First-principles data

## Ag3F8 (P21/c), temperature: 300, mass of: F, mass: 107.9
Boltzmann equation in r2SCAN+U, with F's mass set to 107.9 results
remark: without scattering by spins
κph along b (300 K, Peierls–Boltzmann equation, r²SCAN+U, mass substitution on one element): 0.56 W/(m·K)
r²SCAN+U Boltzmann transport lattice thermal conductivity κ_lat along c at room temperature with one element assigned a different mass: 0.72 W/(m·K)

## double perovskite Ba2NiMoO6 (Fm-3m), temperature: 300, grain: 50, mass of: Ba, mass: 87.6
Boltzmann equation in r2SCAN+U, with Ba's mass set to 87.6 results
remark: without scattering by spins
κph along b (300 K, Peierls–Boltzmann equation, r²SCAN+U, mass substitution on one element): 7.63 W/(m·K)
r²SCAN+U Boltzmann transport lattice thermal conductivity κ_lat along c at room temperature with one element assigned a different mass: 7.63 W/(m·K)
mean LTC at room temperature and 50 nm grain size from BTE calculations in r2SCAN with a Hubbard U correction after changing one element's atomic mass: 4.63 W/(m·K)

## rhombohedral BaMn2(PO4)2 (R-3), temperature: 300, mass of: Ba, mass: 40.0
Boltzmann equation in r2SCAN+U, with Ba's mass set to 40 results
remark: without scattering by spins
κph along b (300 K, Peierls–Boltzmann equation, r²SCAN+U, mass substitution on one element): 3.60 W/(m·K)
r²SCAN+U Boltzmann transport lattice thermal conductivity κ_lat along c at room temperature with one element assigned a different mass: 1.73 W/(m·K)

## orthorhombic RaCu2O3 (Cmmm), temperature: 300, mass of: Ra, mass: 87.6
Boltzmann equation in r2SCAN+U, with Ra's mass set to 87.6 results
remark: without scattering by spins
κph along b (300 K, Peierls–Boltzmann equation, r²SCAN+U, mass substitution on one element): 6.88 W/(m·K)
r²SCAN+U Boltzmann transport lattice thermal conductivity κ_lat along c at room temperature with one element assigned a different mass: 3.52 W/(m·K)

## MgNi4O8 (R-3m), temperature: 300, mass of: O, mass: 48.0
Boltzmann equation in r2SCAN+U, with O's mass set to 48 results
remark: without scattering by spins
κph along b (300 K, Peierls–Boltzmann equation, r²SCAN+U, mass substitution on one element): 27.49 W/(m·K)
r²SCAN+U Boltzmann transport lattice thermal conductivity κ_lat along c at room temperature with one element assigned a different mass: 6.53 W/(m·K)

## MnTeO3 (Pnma), temperature: 300, mass of: Te, mass: 79.0
Boltzmann equation in r2SCAN+U, with Te's mass set to 79 results
remark: without scattering by spins
κph along b (300 K, Peierls–Boltzmann equation, r²SCAN+U, mass substitution on one element): 2.83 W/(m·K)
r²SCAN+U Boltzmann transport lattice thermal conductivity κ_lat along c at room temperature with one element assigned a different mass: 2.29 W/(m·K)

## cubic nickel germanate (Fd-3m), temperature: 300, mass of: Ni, mass: 24.3
Boltzmann equation in r2SCAN+U, with Ni's mass set to 24.3 results
remark: without scattering by spins
κph along b (300 K, Peierls–Boltzmann equation, r²SCAN+U, mass substitution on one element): 35.97 W/(m·K)
r²SCAN+U Boltzmann transport lattice thermal conductivity κ_lat along c at room temperature with one element assigned a different mass: 35.97 W/(m·K)

## monoclinic Li4Mn3O8 (C2/m), temperature: 300, mass of: Li, mass: 1.5
Boltzmann equation in r2SCAN+U, with Li's mass set to 1.5 results
remark: without scattering by spins
κph along b (300 K, Peierls–Boltzmann equation, r²SCAN+U, mass substitution on one element): 14.24 W/(m·K)
r²SCAN+U Boltzmann transport lattice thermal conductivity κ_lat along c at room temperature with one element assigned a different mass: 7.58 W/(m·K)

## PbVO3 (P4mm), temperature: 300, mass of: Pb, mass: 50.9
Boltzmann equation in r2SCAN+U, with Pb's mass set to 50.9 results
remark: without scattering by spins
κph along b (300 K, Peierls–Boltzmann equation, r²SCAN+U, mass substitution on one element): 15.20 W/(m·K)
r²SCAN+U Boltzmann transport lattice thermal conductivity κ_lat along c at room temperature with one element assigned a different mass: 7.04 W/(m·K)

## tetragonal Bi2NiO6 (P42/mnm), temperature: 300, mass of: Bi, mass: 58.7
Boltzmann equation in r2SCAN+U, with Bi's mass set to 58.7 results
remark: without scattering by spins
κph along b (300 K, Peierls–Boltzmann equation, r²SCAN+U, mass substitution on one element): 12.58 W/(m·K)
r²SCAN+U Boltzmann transport lattice thermal conductivity κ_lat along c at room temperature with one element assigned a different mass: 15.63 W/(m·K)

## CsMgVF6 (Imma), temperature: 300, mass of: Mg, mass: 50.9
Boltzmann equation in r2SCAN+U, with Mg's mass set to 50.9 results
remark: without scattering by spins
κph along b (300 K, Peierls–Boltzmann equation, r²SCAN+U, mass substitution on one element): 1.56 W/(m·K)
r²SCAN+U Boltzmann transport lattice thermal conductivity κ_lat along c at room temperature with one element assigned a different mass: 1.43 W/(m·K)

## popovite (Cu5O2(AsO4)2), temperature: 300, grain: 20, mass of: As, mass: 50.9
Boltzmann equation in r2SCAN+U, with As's mass set to 50.9 results
remark: without scattering by spins
κph along b (300 K, Peierls–Boltzmann equation, r²SCAN+U, mass substitution on one element): 2.73 W/(m·K)
r²SCAN+U Boltzmann transport lattice thermal conductivity κ_lat along c at room temperature with one element assigned a different mass: 2.63 W/(m·K)
mean LTC at room temperature and 20 nm grain size from BTE calculations in r2SCAN with a Hubbard U correction after changing one element's atomic mass: 1.62 W/(m·K)

## tetragonal HfWO4 (I41/amd), temperature: 300, mass of: Hf, mass: 12.0
Boltzmann equation in r2SCAN+U, with Hf's mass set to 12 results
remark: without scattering by spins
κph along b (300 K, Peierls–Boltzmann equation, r²SCAN+U, mass substitution on one element): 16.40 W/(m·K)
r²SCAN+U Boltzmann transport lattice thermal conductivity κ_lat along c at room temperature with one element assigned a different mass: 15.93 W/(m·K)

## tetragonal MgNi2F6 (P42/mnm), temperature: 300, grain: 20, mass of: Mg, mass: 58.7
Boltzmann equation in r2SCAN+U, with Mg's mass set to 58.7 results
remark: without scattering by spins
κph along b (300 K, Peierls–Boltzmann equation, r²SCAN+U, mass substitution on one element): 13.26 W/(m·K)
r²SCAN+U Boltzmann transport lattice thermal conductivity κ_lat along c at room temperature with one element assigned a different mass: 20.07 W/(m·K)
mean LTC at room temperature and 20 nm grain size from BTE calculations in r2SCAN with a Hubbard U correction after changing one element's atomic mass: 6.98 W/(m·K)

## Ca5MnO6 (C2/m), temperature: 300, grain: 20, mass of: Mn, mass: 20.0
Boltzmann equation in r2SCAN+U, with Mn's mass set to 20 results
remark: without scattering by spins
κph along b (300 K, Peierls–Boltzmann equation, r²SCAN+U, mass substitution on one element): 8.86 W/(m·K)
r²SCAN+U Boltzmann transport lattice thermal conductivity κ_lat along c at room temperature with one element assigned a different mass: 7.13 W/(m·K)
mean LTC at room temperature and 20 nm grain size from BTE calculations in r2SCAN with a Hubbard U correction after changing one element's atomic mass: 4.01 W/(m·K)

## CaV2O5 (Pmmn), temperature: 300, mass of: Ca, mass: 20.0
Boltzmann equation in r2SCAN+U, with Ca's mass set to 20 results
remark: without scattering by spins
κph along b (300 K, Peierls–Boltzmann equation, r²SCAN+U, mass substitution on one element): 9.19 W/(m·K)
r²SCAN+U Boltzmann transport lattice thermal conductivity κ_lat along c at room temperature with one element assigned a different mass: 4.74 W/(m·K)